DFT results

A (010) slab of PdAg5 intermetallic [Cmmm] (12.0 Å film) was studied in r2SCAN+SOC, where its work function equals 4.3 eV.
A (0001) slab of TiCo3 intermetallic [P63/mmc] (6.2 Å film) was studied in r2SCAN (remark: doubtful), where its surface energy equals 2.4 J/m2.
Within HSE06, a (11-20) slab of Mg2Cd3S4Te [R3m] (4.2 Å film) is found to have a theoretical smallest direct gap of 3.281 eV.
Within LDA, Nb substituting for Hf in half-Heusler HfIrSb [F-43m] (1 in 16) (remark: doubtful: it includes the strain energy of another functional's geometry) is found to have a substitution energy of 2.2 eV.
Within MACE-MPA-0+D3(BJ) (machine-learned potential), Sc2InAlN4 (scandium indium aluminum nitride) [P4/mmm] is found to have an energy of formation of -1.3 eV/atom.
A neutral platinum vacancy (site 3 of 4) in Pt9Cu2In intermetallic [P4/mmm] (24-atom cell) was studied in MS2, where its density of states within about 0.4 eV of the Fermi level equals 0.854 states/eV per atom.
Within vdW-DF-C09, the (001) surface of Ca2AgN [Cmcm] (9.8 Å film) is found to have a work function of 2.4 eV.
Sc3RuPd2 intermetallic [P4/mmm] was studied in r2SCAN+rVV10 (remark: doubtful: it includes the strain energy of another functional's geometry), where its energy of formation equals -0.9 eV/atom.
A gold atom occupying a palladium lattice site in potarite (PdHg) [P4/mmm] (10% Au) was studied in r2SCAN, where its lattice constant a equals 3.042 Å, its lattice constant c equals 3.861 Å, its mean distance from the doped site to its 12 nearest neighbours equals 2.958 Å and its change in volume per atom equals 1.205 %.
A (100) slab of TaNb2Ge2 (tantalum niobium germanide) [P4/mbm] (10.2 Å film) was studied in r2SCAN+SOC, where its work function equals 4.3 eV.
A (100) slab of Na2UO4 (sodium uranium oxide) [Pbam] (5.7 Å film) was studied in HISS+SOC (remark: doubtful: the k-points may have missed a band edge, or a crossing of bands), where its electron affinity equals 2.2 eV.
Within HISS+SOC, a (010) slab of Ba2HgPSb [P21/m] (11.7 Å film) is found to have a theoretical smallest direct gap of 1.127 eV.
Within r2SCAN, PdAuSnBi intermetallic [P3m1] is found to have a lattice constant a of 4.321 Å, a lattice constant c of 5.655 Å, a density of 11.46 g/cm³, a mean distance to the nearest neighbour of 2.785 Å and a shortest distance between two atoms of 2.754 Å.
Within r2SCAN+rVV10, Cr substituting for Co in CoPtF6 [R-3] (1 in 4) is found to have a substitution energy of -2.1 eV.
Within vdW-DF-cx, the (11-20) surface of ScSe [P63/mmc] (7.5 Å film) is found to have a density of states within about 0.4 eV of the Fermi level of 0.856 states/eV per atom.
Within HSE06, the (10-10) surface of Nb2IrAl3 [P63/mmc] (8.9 Å film) (remark: doubtful: it includes the strain energy of another functional's geometry) is found to have a surface energy of 1.9 J/m2.